Simulation summary

Compound	Symmetry	System	Functional	Remark	Result
solid HfF4	C2/c	etch reaction HfF4(s) + 2 Htfac(g) → HfF2(tfac)2(g) + 2 HF(g) (tfac = trifluoroacetylacetonate)	ωB97M-V//r2SCAN+rVV10	only r2SCAN+rVV10 has a lab check's verdict	energy of the overall reaction per atom removed 2.05 eV
gas-phase proton-transfer reaction B(CH3)3 + HBr → BBr(CH3)2 + CH4	-	-	ωB97X-D3(BJ)	-	change in entropy from reactants to products at 298 K and 1 bar 1.0 J/(mol K); change in zero-point energy on reaction 8.9 kJ/mol
dissociation of adsorbed HCOOH into adsorbed COOH and H on Ru(10-15) with 1.8 preadsorbed ethylbenzene molecules per nm²	-	1.69 nm² cell, PhEt: ethylbenzene	harmonic transition-state theory on optB88-vdW//rev-vdW-DF2	the same calculation in rev-vdW-DF2 missed its lab check on clean surfaces' barriers; an adsorbed state may be short-lived; the saddle is mainly another motion than the bond's breaking	base-10 logarithm of the forward reaction rate constant in s⁻¹ at 200 °C 11.6; base-10 logarithm of the forward reaction rate constant in s⁻¹ at 300 °C 11.8; base-10 logarithm of the forward reaction rate constant in s⁻¹ at 400 °C 12.0
O vacancy near the interface of monoclinic HfO2(001) on amorphous SiO2	-	1.7 Å into the monoclinic HfO2 from interface 2, total charge +1, reaction: H in the O vacancy → the vacancy + H on a nearby anion	r2SCAN + harmonic transition-state theory	one path at one site in one model; only H's modes are counted; no tunnelling; not checked against measurements	ratio of forward rate constants for H and D, kf(H)/kf(D), at 125 °C 1.6; ratio of forward rate constants for H and D, kf(H)/kf(D), at 400 °C 1.5; kinetic isotope effect on the reverse rate constant, kH/kD, at 125 °C 4.0; kinetic isotope effect on the reverse rate constant, kH/kD, at 400 °C 2.4
Ga on Zr's site in amorphous Ni50Zr50	-	mean over sites	DFT (r2SCAN)	a learned potential made the glass	QB(Ga) -0.36 e; Bader volume of Ga 17.4 Å³; m_Ga 0 μ_B; d_min(Ga–X), X = any neighbouring atom 2.48 Å
Zn4SeS3	P-43m	As on S's site, an ordered alloy	hybrid DFT (HSE06)	not checked against measurements	lowest value of q among the stable charge states -1 e
single H₂O (molecular or dissociated into 2 OH) in a-InGaO (In:Ga = 1:5)	-	mean over sites next to voids, EF = E_CBM, referenced to gas-phase water	HSE06 (relaxed in HSE06)	a learned potential made the glass; not checked against measurements, and a related check on crystals missed; without dispersion	formation enthalpy, charge 0, dissociated into two hydroxyls -0.69 eV; formation energy, charge 0, as a whole molecule -0.31 eV
gas-phase oxidative addition CuCp + H2O → CuHCp(OH)	-	-	transition-state theory with Eckart tunneling on PW6B95-D3(BJ)//ωB97X-D3(BJ)	the same calculation in ωB97M-V missed its lab check on rates; may be far slower at low pressure	log₁₀[k∞(100 °C)/(cm³ molec⁻¹ s⁻¹)] -24.9; log₁₀[k∞(200 °C)/(cm³ molec⁻¹ s⁻¹)] -22.2; log₁₀[k∞(300 °C)/(cm³ molec⁻¹ s⁻¹)] -20.4; log₁₀[k∞(400 °C)/(cm³ molec⁻¹ s⁻¹)] -19.1
reaction MoCp(CO)2(NO)* → Mo(CO)2(NO)* + (Cp)* on Mo(110) precovered with 4.6 NH per nm²	-	surface cell area 1.75 nm²	rev-vdW-DF2	this method missed its lab check on clean surfaces' barriers; the barrier may be far too high, as the path may not begin at the reactant's lowest pose; DFT didn't follow the whole path; the clean surface's value is doubtful	coverage-induced shift of the transition-state energy from its clean-surface value, both relative to the gas phase 0.61 eV
Ga-Zn-O in the amorphous phase (Ga:Zn at. ratio 1:2)	-	O atom (neighbours Zn at 1.91 Å (which has 4 O), Zn at 1.92 Å (4 O), Zn at 1.99 Å (4 O), Zn at 2.05 Å (4 O); 3.51 Å from the defect) at an O vacancy holding one H (charge +1; as H on metal; the missing O was bonded to 1 Ga and 3 Zn; nearest metals Ga at 1.8 Å, Zn at 2.0 Å, Zn at 2.3 Å, Zn at 3.1 Å and Ga at 3.4 Å)	DFT (r2SCAN)	such values missed their lab check; a learned potential made the glass; includes a lasting rearrangement of the glass	¹⁷O NMR quadrupolar coupling parameter C_Q 1.87 MHz; EFG asymmetry parameter η 0.72
Re_3 cluster on the clean RuAl(110) surface	-	most stable isomer lying flat on the surface	DFT-PBEsol	-	smallest Re-Re separation within the cluster 2.34 Å; min. distance to a surface ruthenium atom 2.34 Å; total Bader charge of the cluster -0.79 e; Hirshfeld-partitioned net spin moment on the supported cluster 0.5 μ_B; metal–support adhesion energy of the whole cluster, with the free cluster held in its adsorbed shape (positive if bound) 13.36 eV
H interstitial in amorphous In-Ta-O (In:Ta = 5:1)	-	Fermi energy at EC, chemical potential set by ½H2	hybrid DFT (HSE06)	a learned potential made the glass; not checked against measurements; single trapped electrons weren't searched, and may be lower in hybrids; some of its traps are shallow in r2SCAN, and may ionise in a larger cell	standard deviation of the formation energy over sites, charge state -1 0.51 eV
CH3CO adsorbed on Rh(100)	-	-	optB88-vdW//rev-vdW-DF2	the same calculation in rev-vdW-DF2 missed its lab check	formation energy relative to CH4(g), H2O(g) and H2(g) 1.01 eV
GaP (F-43m) with a substitutional sulfur concentration of 1.5×10²¹ cm⁻³ (6.25% of the phosphorus sublattice)	-	neutral dopants on a regular lattice, r2SCAN cell of the dopant-free crystal, SOC off	HSE06 on r2SCAN geometries	not checked against measurements	doping-induced shift of the lowest level of the split conduction band edge -0.152 eV; spectral weight of the lowest sublevel of the split CBM 80 %; ΔEC on doping, 2nd-lowest sublevel of the split edge 0.234 eV; unfolding weight of the second CBM sublevel in order of increasing energy 19 %
NbSi2	P6222	O(i), energetically favored site, oxygen surrounded by 2 Si, supplied by H2O decomposition giving off H2	DFT (r2SCAN)	not checked against measurements	E_sol (no ZPE) 2.08 eV; solution energy E_sol including zero-point energy 1.87 eV
the aqueous equilibrium [Fe(C2H4NO2)(H2O)4]⁺ + C2H4NO2⁻ ⇌ [Fe(C2H4NO2)2(H2O)2] + 2 H2O	-	ligand, in any protonation state: glycinate	PBE0-D3(BJ)/SMD//B3LYP-D4 with 12 explicit outer waters	the same calculation in ωB97M-V/SMD missed its lab check; the method's mean absolute error on like measurements is 3.3 log units; a structure keeps a stray imaginary mode	log10 of the association constant at 25 °C 7.8